Computed values

With GGA-PBE, we obtain for In8As5Sb3 (Pmm2) (Pmm2 order with 38% unlike pairs) a configurational energy (Pm ordering taken as zero) of -3.301 meV atom⁻¹.

Calculations on NaPtVF6 (sodium platinum vanadium fluoride) (P4_2nm) with PBE+U yield a ΔE_f of -2.42 eV/atom.

With GGA-PBE, we obtain for B1 In1 P2 (P3m1) a ΔE_f of 0.13 eV/atom.

Calculations on InCuO (indium copper oxide) (Cmme) with SevenNet-0 (machine-learned potential) yield a ΔE_f of -0.53 eV/atom.

With PET-OMAD-S (machine-learned potential), we obtain for Sr2HfTiO6 (strontium hafnium titanium oxide) (Fm-3m) (biaxial ε_∥ = -1%, (001) plane) an elastic strain energy of 3.094 meV atom⁻¹ and a mean in-plane stress σ_∥ (positive = tensile) of -3.988 GPa.

Calculations on intermetallic TiTaNb5Ru7 (Amm2) (-1% strain applied along the [100] axis) with GGA-PBE yield a DOS within ~0.4 eV of E_F of 0.844 states/eV per atom, an elastic strain energy of 1.437 meV atom⁻¹ and a uniaxial stress σ (positive in tension) of -2.925 GPa.

Calculations on sylvite (KCl) with PBE+D3(BJ) yield a computed minimum direct band gap of 5.234 eV. Measurements on KCl (Fm-3m) find a band gap of 8.5 eV (rock-salt, approximate).

With rigid-ion Morse (force field), we obtain for ZnSnO3 (zinc tin oxide) (Cm) (remark: doubtful: it relaxed to a cell whose proportions differ from the given one's by over 8%) a minimum optical phonon frequency ω_min at the Γ point (imaginary modes negative) of -63.20 1/cm.

With GW (G0W0 from LDA), we obtain for rhombohedral BaTiO3 a computed bandgap of 4.34 eV. In the lab, BaTiO3 (perovskite) shows a band gap of 3.4 eV (thermal gap (electron-hole ionisation enthalpy), extrapolated to 0 K).

Calculations on LiAu2Sb2 (I4/mmm) (at 1 GPa) with GGA-PBE yield a V/N of 25.1 Å³/atom.

Calculations on a 2D slab of ZrSn3S8 (zirconium tin sulfide) (in-plane ε_xx = ε_yy = +1.2%) with HSE06 yield a computed minimum direct band gap of 2.028 eV.

With PET-OMAD-S (machine-learned potential), we obtain for intermetallic Cu2ZrBi2 (P-3m1) a V/N of 22.6 Å³/atom.

Calculations on intermetallic WMoRuCo (Pmmm) with GGA-PBEsol yield a density of 13.46 g/cm³, a mean NN distance of 2.663 Å, a unit-cell parameter a of 3.730 Å, a length of lattice vector b of 3.801 Å, a unit-cell parameter c of 3.825 Å and a ⟨d_NN⟩ (W site, 12-fold coordination) of 2.677 Å.

Calculations on Hf2Ti2VN5 (hafnium titanium vanadium nitride) (I4/mmm) (4 GPa) with PET-OMat-S (machine-learned potential) yield a V/N of 10.3 Å³/atom.

With GFN1-xTB (tight binding), we obtain for Ge1 N8 Si5 (I-4) (remark: without LO-TO splitting) a highest optical phonon frequency at Γ of 800 1/cm.

Calculations on intermetallic Ti4Co5Ni (P4/mmm) with optB88-vdW yield a DOS within ~0.2 eV of E_F of 1.097 states/eV per atom, a spin polarisation near the Fermi level of -5.57 % and a max. atomic spin moment m_s of 0.182 Bohr magnetons.